Within HSE06, tetragonal (P42/nmc) Hf0.75Zr0.25O2 with Sr on 3.12% of the cation sites and compensating vacancies on 1.56% of the O sites (stress-free, one quasi-random Hf23Zr8SrO63 cell) (remark: the same calculation in r2SCAN+rVV10 missed its lab check; the tetragonal cell is distorted, and is tetragonal only on average; linear only in small fields) is found to have a mean static dielectric constant at fixed strain of 26.8, a minimum principal static dielectric constant (clamped, constant strain) of 24.2, an intermediate principal value of the clamped static dielectric tensor of 27.4 and an ε<sub>max</sub>^S (static, largest principal value) of 28.7. Within LDA, tetragonal (P42/nmc) ZrO2 with Se on 1.56% of the anion sites (stress-free, Zr32O63Se cell) (remark: the same calculation in r2SCAN+rVV10 missed its lab check; the tetragonal cell is distorted, and is tetragonal only on average; the cell is held, and may deform if free; linear only in small fields; functionals disagree widely) is found to have a mean static dielectric constant at fixed strain of 63.0, a minimum principal static dielectric constant (clamped, constant strain) of 20.7, an intermediate principal value of the clamped static dielectric tensor of 54.9 and an ε<sub>max</sub>^S (static, largest principal value) of 113.3.